formula	symmetry	case	method	remark	result	experiment
wurtzite MgSe	P63mc	+1.5% biaxial strain in the (11-20) plane	HSE03	-	computed direct band gap 3.369 eV	unstrained MgSe (zincblende, F-43m): band gap = 4.0 eV
CdZnSe₂	R3m	+2% biaxial strain parallel to (0001)	DFT (LDA)	without LO-TO splitting	highest Γ-point phonon frequency 217 cm^-1	-
SnGe₂Si₅	P3m1	at a pressure of 4 GPa	SCAN	-	DOS near E_F (about ±0.2 eV) 0.109 states/eV per atom	-
Ge₃C	P6₃mc	-	RPBE	-	cell volume per atom 18.5 Å³ per atom	-